| Crystal | Symmetry | Method | Result | measured |
|---|---|---|---|---|
| Ba4N2HBr | R-3m | DFT-r2SCAN | density 5.13 g/cc; signed distance to the hull of all other phases (positive above) 9 meV/atom; E_coh per atom 3.73 eV per atom | - |
| PdCuS2 | Pmna | DFT-r2SCAN | density 5.30 g/cc; signed distance to the hull of all other phases (positive above) 35 meV/atom; E_coh per atom 3.82 eV per atom; density of states at the Fermi level 0.29 per eV per atom | - |
| BeZnTe2 | I-42d | r²SCAN+rVV10 | density 5.43 g/cc; signed distance to the hull of all other phases (positive above) 5 meV/atom; E_coh per atom 3.12 eV per atom | - |
| AlIn2As3 | Cc | DFT-r2SCAN | density 5.05 g/cc; signed distance to the hull of all other phases (positive above) 5 meV/atom; E_coh per atom 3.30 eV per atom | - |
| V2SiO4 | Fd-3m | r²SCAN+U | density 4.61 g/cc; signed distance to the hull of all other phases (positive above) -43 meV/atom | - |
| CdLaCsTe3 | Cmcm | DFT-r2SCAN | density 5.17 g/cc; signed distance to the hull of all other phases (positive above) -22 meV/atom; E_coh per atom 3.47 eV per atom | density = 5.404 g/cm³ (orthorhombic, calculated from X-ray cell) |
| hexagonal MnSrO3 | P63/mmc | r²SCAN+U | density 5.42 g/cc; signed distance to the hull of all other phases (positive above) -30 meV/atom | - |
| AlNaK2O3 | C2/m | DFT-r2SCAN | density 2.66 g/cc; signed distance to the hull of all other phases (positive above) 52 meV/atom; E_coh per atom 4.29 eV per atom | - |
| Sn2Zn2SbAs3 | C2 | r²SCAN+rVV10 | density 5.61 g/cc; signed distance to the hull of all other phases (positive above) 14 meV/atom; E_coh per atom 2.96 eV per atom | - |
| NbFeO4 | I41md | r²SCAN+U | density 5.28 g/cc; signed distance to the hull of all other phases (positive above) 32 meV/atom | - |
| Re2Ba6ON6 | R-3 | DFT-r2SCAN | density 6.48 g/cc; signed distance to the hull of all other phases (positive above) 2 meV/atom; E_coh per atom 5.07 eV per atom; density of states at the Fermi level 0.59 per eV per atom | - |
| AsTe5 | P-3m1 | r²SCAN+rVV10 | density 6.65 g/cc; signed distance to the hull of all other phases (positive above) 79 meV/atom; E_coh per atom 2.50 eV per atom; density of states at the Fermi level 0.54 per eV per atom | - |
| PtPdNb6 | Pm-3 | DFT-PBEsol | density 10.55 g/cc; signed distance to the hull of all other phases (positive above) 16 meV/atom; density of states at the Fermi level 1.10 per eV per atom | - |
| IrMgF6 | R-3 | DFT-r2SCAN | density 5.51 g/cc; signed distance to the hull of all other phases (positive above) -58 meV/atom; E_coh per atom 4.25 eV per atom | - |
| Sc2Ba3O6 | I4/mmm | DFT-r2SCAN | density 5.38 g/cc; signed distance to the hull of all other phases (positive above) -11 meV/atom; E_coh per atom 6.16 eV per atom | - |
| CoFeSi | Pnma | DFT-r2SCAN | density 6.92 g/cc; signed distance to the hull of all other phases (positive above) 107 meV/atom; E_coh per atom 4.97 eV per atom; density of states at the Fermi level 0.24 per eV per atom | - |
| Hg4Rh | Im-3m | DFT-r2SCAN | density 12.26 g/cc; signed distance to the hull of all other phases (positive above) -43 meV/atom; E_coh per atom 1.53 eV per atom; density of states at the Fermi level 0.44 per eV per atom | - |
| 1T-ZrSe2 | P-3m1 | DFT-r2SCAN | density 5.13 g/cc; E_coh per atom 5.16 eV per atom | density = 5.48 g/cm³ (hexagonal), cohesive energy = 5.09 eV per atom (heats of formation) |
| Sc5Te2 | Cmcm | DFT-r2SCAN | density 4.94 g/cc; signed distance to the hull of all other phases (positive above) 47 meV/atom; E_coh per atom 4.27 eV per atom; density of states at the Fermi level 0.77 per eV per atom | - |
| Fe5Si3 | P63/mcm | DFT-r2SCAN | density 6.61 g/cc; signed distance to the hull of all other phases (positive above) 6 meV/atom; E_coh per atom 4.91 eV per atom; density of states at the Fermi level 0.56 per eV per atom | density = 6.55 g/cm³ (hexagonal) |
| Al2GaTi3 | P4/mmm | DFT-r2SCAN | density 4.66 g/cc; signed distance to the hull of all other phases (positive above) 9 meV/atom; E_coh per atom 4.48 eV per atom; density of states at the Fermi level 0.72 per eV per atom | - |
| Co7Si | Fm-3m | DFT-r2SCAN | density 8.46 g/cc; signed distance to the hull of all other phases (positive above) 53 meV/atom; E_coh per atom 4.79 eV per atom; density of states at the Fermi level 0.54 per eV per atom | - |
| full-Heusler MnCo2Ge | - | DFT-r2SCAN | density 8.87 g/cc; signed distance to the hull of all other phases (positive above) -44 meV/atom; E_coh per atom 4.41 eV per atom; density of states at the Fermi level 0.31 per eV per atom | - |
| antiperovskite SnSr3O | - | r²SCAN+rVV10 | density 4.92 g/cc; signed distance to the hull of all other phases (positive above) -65 meV/atom; E_coh per atom 4.17 eV per atom; density of states at the Fermi level 0.00 per eV per atom | density = 4.78 g/cm³ (perovskite type) |
| PtCdSeO6 | P-31c | r²SCAN+rVV10 | density 7.68 g/cc; signed distance to the hull of all other phases (positive above) 30 meV/atom; E_coh per atom 3.91 eV per atom | - |
| double perovskite InAgCs2F6 | Fm-3m | r²SCAN+rVV10 | density 5.51 g/cc; signed distance to the hull of all other phases (positive above) -21 meV/atom; E_coh per atom 3.95 eV per atom | - |
| Mn2Ba3O7 | I4/mmm | r²SCAN+U | density 6.49 g/cc | - |
| Ni3As2O8 | Cmce | r²SCAN+U | density 5.52 g/cc; signed distance to the hull of all other phases (positive above) -25 meV/atom | Ni3As2O8 (xanthiosite, P21/c): density = 5.37 g/cm³ (measured specific gravity) |
| SiTeS | P-1 | r²SCAN+rVV10 | density 3.48 g/cc; E_coh per atom 3.84 eV per atom | - |
| Bi2Ba5O2 | C2/m | r²SCAN+rVV10 | density 6.13 g/cc; signed distance to the hull of all other phases (positive above) 89 meV/atom; E_coh per atom 4.32 eV per atom | - |
| IrFeO4 | I41md | r²SCAN+U | density 8.17 g/cc; signed distance to the hull of all other phases (positive above) 8 meV/atom; density of states at the Fermi level 0.16 per eV per atom | - |
| CdMgSe2 | P-4m2 | r²SCAN+rVV10 | density 4.51 g/cc; signed distance to the hull of all other phases (positive above) 12 meV/atom; E_coh per atom 3.22 eV per atom | - |